SnGeSiN$_4$ (Pm), neutral silicon-on-germanium antisite defect (site 2 of 2), 28-site supercell, all Δμ = 0 relative to the elemental phases / r2SCAN+D3(BJ) (remark: doubtful: it includes the strain energy of another functional's geometry) / formation enthalpy: -2.6 eV
SrPb$_2$Ti$_3$O$_9$ (P4mm) / MACE-MPA-0 (machine-learned potential) / stiffness matrix element C44: 30.32 GPa / Poisson's ratio (Voigt–Reuss–Hill average): 0.263
wurtzite AlSb (P63mc), (11-20) surface, 13.1 Å film / HSE06@PBE / electron affinity (EA): 3.6 eV; vs experiment: AlSb (zincblende, F-43m): electron affinity 3.6 eV (300 K)
ZrTaB2 (R-3m) / r²SCAN / D(E) averaged from about 0.4 eV below to about 0.4 eV above E$_F$: 0.325 states/eV per atom
TlGaTeS (R3m), two-dimensional structure, 4-layer-thick film / r2SCAN+SOC / density of states at the Fermi energy: 0.149 states/eV per atom
TiIrO$_4$ (P2$_1$/c) / PBE / E$_f$: -1.7 eV/atom
ZrMoN$_2$ (P$\bar{6}$m2) / PBEsol / D(E) averaged from about 0.4 eV below to about 0.4 eV above E$_F$: 0.513 states/eV per atom
GaAlSe$_3$ (R3c) / PET-OMAD-S (machine-learned potential) / incompressibility: 76 GPa
phenacite-type trigermanium tetranitride, nitrogen-site carbon (site 1 of 2), with 12.5% carbon / PBE / total spin moment per cell: 1 μB / maximum local spin moment: 0.832 μB
WMoGeSi3 (Amm2) / r²SCAN / a-axis lattice constant: 4.577 Å / b-axis length: 4.581 Å / cell parameter along the c axis: 7.907 Å / density: 8.746 g/cc / nearest-neighbor distance averaged over all atoms: 2.601 Å / shortest interatomic distance: 2.575 Å
Ca$_4$In$_4$SbAs$_3$ (R3m), neutral arsenic vacancy, 24-site supercell, all Δμ = 0 relative to the elemental phases / PBEsol / formation enthalpy: 2.2 eV
(11$\bar{2}$0) Li$_2$ClBr surface (P3m1), 12.0 Å thick film / PET-MAD-S 1.6 (machine-learned potential) / surface energy σ: 0.2 J/m²
(0001) ZnAg$_3$ surface (P6$_3$/mmc), 6.9 Å thick film / r²SCAN / surface energy σ: 0.9 J/m²
(11$\bar{2}$0) CoCuSn$_2$ surface (P$\bar{3}$m1), 6.0 Å thick film / PBEsol / nearest-neighbor distance averaged over all atoms: 2.524 Å / slab thickness d between the centres of the outermost atoms: 3.881 Å / shortest interatomic distance: 2.506 Å
CdCl2-type CdBr2 (R-3m) / PET-MAD-S 1.6+D3(BJ) (machine-learned potential) / average volume per atom: 29 A^3/atom
(100) WMo surface (Cmmm), 9.5 Å thick film / PBEsol / work function Φ: 4.1 eV